DFT results

Q: What does rev-vdW-DF2 give for a nanosheet of TiOBr in No. 59 (1 layer thick)?
A: The electron work function is 5.04 eV.

Q: What does MACE-MPA-0 (machine-learned potential) give for Cd substituting for Al in hcp Al in P63/mmc (1 in 48)?
A: The energy of substitution is 0.59 eV.

Task: estimate the HSE06+D3(BJ) result for a neutral Cd vacancy defect (Vac(Cd)) in sphalerite-type CdTe (32 atoms per supercell).
Answer: net spin magnetization integrated over the cell 2 Bohr magnetons and largest local magnetic moment (spin contribution) 0.166 Bohr magnetons

Task: estimate the DFT-PBE result for Cd₂Hg₂S₃Se in No. 25.
Answer: incompressibility 50 GPa

Q: What does PET-OMat-S (machine-learned potential) give for a neutral P vacancy defect (Vac(P)) in AlGa₃PAs₂Sb in No. 1 (relative to the pure elements, supercell of 32 atoms)?
A: The formation energy is 3.08 eV.

Q: What does DFT-PBE give for neutral antisite Ga on the As sublattice (Ga(As)) in InGa₅P₅As in No. 156 (relative to the pure elements, supercell of 48 atoms) (remark: doubtful)?
A: The formation energy is 1.59 eV.

Task: estimate the r2SCAN+rVV10 result for ordered Ge₀.₇₅Si₀.₂₅O₂ in No. 12.
Answer: theoretical largest Eg near the Fermi energy 3.101 eV and theoretical ε(lowest unoccupied) − ε(highest occupied) 3.101 eV

Q: What does DFT-PBEsol give for KO₃Cl phase II in No. 160?
A: The maximum zone-centre vibrational frequency of the computational cell is 952.8 cm-1.

Task: estimate the DFT-PBEsol result for the (112̄0) surface plane of MgHgSeTe in No. 156 (8.9-Å-thick slab).
Answer: mean nearest-neighbour distance 2.614 Å, slab thickness between the outermost nuclei 7.387 Å and shortest interatomic distance 2.512 Å

Task: estimate the HSE06@PBE result for the (010) surface of K2Au2GeSe4 in Fddd (14.0 Å film).
Answer: E_vac − E_CBM 3.56 eV

Q: What does HSEsol give for HfZrTi₆O₁₆ in No. 47?
A: The theoretical energy band gap is 3.42 eV.

Q: What does DFT-PBEsol give for a neutral Zr vacancy in ZrW2 in Fd-3m (24-atom cell, W-rich) (remark: doubtful: it includes the strain energy of another functional's geometry)?
A: The formation energy is 6.40 eV.

Task: estimate the DFT-PBE result for Ba₂PbZr₂TiO₉ in No. 156 (remark: doubtful).
Answer: direction-averaged hole mass mh (harmonic mean) 1.508 m_e

Q: What does DFT-PBEsol give for a neutral P vacancy in GaAlP2 in P-4m2 (32-atom cell)?
A: The mean radial displacement of the defect's first coordination shell (positive outward) is -0.221 Å and the maximum change in position of a host atom is 0.240 Å.

Task: estimate the PET-MAD-S 1.6 (machine-learned potential) result for GeSi4C in P3m1.
Answer: average volume per atom 17.4 Å³/atom

Task: estimate the DFT-PBEsol result for a N dopant on an O site (N(O)) (next to 1 Ir and 2 Pt) in IrPtO₄ in No. 65 (site fraction 1/16).
Answer: density of electronic states g(E) within roughly 0.4 eV on either side of the Fermi level 0.517 states/eV per atom